Computed values

| Formula | System | Functional | Remark | Result |
|---|---|---|---|---|
| reaction CrOBr(g) + e⁻ → CrBr⁺(g) + O(g) + 2e⁻ | - | B2GP-PLYP-D3(BJ)//ωB97X-D3(BJ) | not checked against measurements; spin-contaminated | minimum energy thermochemically required for the reaction at 0 K 12.68 eV |
| gaseous CoCp2⁺ | singlet, cation of: bis(cyclopentadienyl)cobalt | ωB97X-D3(BJ) | - | center–ligand internuclear distance R(Co–C) 2.031 Å; Cg–Co–Cg angle (Cg = Cp ring centroid) 180 ° |
| (010)-oriented monoclinic HfO2 between (110)-oriented tungsten electrodes with an additional 5.6 oxygen atoms per square nanometre | O atom (bonded to 4 Hf at 2.12 to 2.39 Å; 3.5 Å from the defect's centre; 4.1 Å into the monoclinic HfO2(010) from the electrode's outer plane) at N on O's site (1.7 Å into the monoclinic HfO2(010) from the electrode's outer plane) in a stack | PBEsol ΔSCF on r2SCAN geometries | atoms' shifts narrowly missed their lab check; one small model of the interface | defect-induced shift in the O 1s binding energy of the same atom -0.11 eV; O 1s binding-energy shift excluding final-state screening, vs. the same atom with no defect -0.08 eV; contribution of final-state screening to the oxygen 1s XPS shift compared with the same atom without the defect -0.03 eV |
| clean silicon (001) 2×1 surface under an equibiaxial in-plane strain of −1.5% | reaction As (second layer) + Si (top layer) → As (top layer) + Si (second layer) (direct exchange between the top two layers; the two bonded atoms swap places directly, with no adatom or vacancy to help), surface supercell of 2.29 nm² | RPBE//r2SCAN+rVV10 | not checked against measurements | activation energy 0.84 eV; reverse activation barrier E_a(rev) 1.79 eV |